Zn substituting for Al (next to 4 As) in In3Al2As4Sb (C2) (1 in 6) was studied in SCAN+rVV10 (remark: doubtful: it includes the strain energy of another functional's geometry), where its substitution energy equals 1.07 eV. The (11-20) surface plane of InAl₃P₂Sb₂ (P3m1) (8.3 Å thick film) was studied in HISS+SOC, where its calculated band gap equals 1.97 eV. Mg₅Au₆Ga intermetallic (C2/m) was studied in r²SCAN, where its lattice constant a equals 7.928 Å, its lattice constant b equals 13.91 Å and its lattice constant c equals 4.627 Å. Na₃SbO₄ (P4₁22) was studied in HSE06, where its density equals 4.330 g/cm³, its mean distance to the nearest neighbour equals 2.097 Å, its lattice constant a equals 6.542 Å, its lattice constant c equals 9.130 Å and its mean distance from Na to its 2 nearest neighbours equals 2.290 Å. Within PBEsol, CdInPSe (R3m) is found to have a volume of 26.7 Å³ per atom. Within HISS, Zr_Sc (5-fold site) in Sc₈Ru₂Al intermetallic (Cm) (sublattice concentration 1/24) is found to have a density of states within about 0.4 eV of the Fermi level of 0.508 states/eV per atom. Within r²SCAN+SOC, the (100) surface of W3MoC4 (Imm2) (7.2 Å film) (remark: doubtful: it includes the strain energy of another functional's geometry) is found to have a surface energy of 3.89 J/m². NbAu₂ intermetallic (P6/mmm) was studied in r²SCAN+D3(BJ)-ATM, where its density of states within about 0.4 eV of the Fermi level equals 0.330 states/eV per atom. Sn_In (site 2 of 2) in In₂Ga₆AsSb₇ (P1) (sublattice concentration 1/6) was studied in PBEsol, where its calculated gap between filled and empty levels equals 0.000 eV. Within HSE06@PBE, the (010) surface plane of Cd₂SeTe (Pmn2₁) (8.9 Å thick film) is found to have a calculated smallest direct gap of 2.001 eV. Within r²SCAN+SOC, Cs2ZnSi (Cmcm) (remark: doubtful) is found to have an electron effective mass of 0.50 electron masses. Cr_Cd in chalcopyrite CdSiP₂ (sublattice concentration 1/10) was studied in r²SCAN+rVV10, where its net spin moment of the cell equals 4 μB and its largest spin moment on one atom equals 3.423 μB. V₁₂AsP₃ (Fm-3) was studied in SevenNet-0 (machine-learned potential), where its shear modulus (Hill average) equals 50.04 GPa, its Young's modulus (Hill average) equals 137.4 GPa, its highest zone-centre vibration of the computed cell equals 253.4 cm⁻¹, its energy of mixing from V3P and V3As in the Pm-3n structure equals 2.277 meV/atom, its Poisson's ratio (Hill average) equals 0.373 and its longitudinal speed of sound in a polycrystal equals 6.250 km/s. The (11-20) surface plane of rubidium niobium chloride (RbNbCl₆) (R-3) (14.1 Å thick film) was studied in r²SCAN, where its ionization energy equals 7.83 eV. The (100) surface plane of Ru₂CoAl₃ intermetallic (P4/nmm) (6.2 Å thick film) was studied in PBEsol, where its density of states within about 0.2 eV of the Fermi level equals 0.955 states/eV per atom, its spin polarisation near the Fermi level equals -24.73 % and its largest spin moment on one atom equals 0.748 μB. YTi₂Ir₂ intermetallic (I4/mmm) was studied in r²SCAN+SOC, where its volume equals 19.2 Å³ per atom.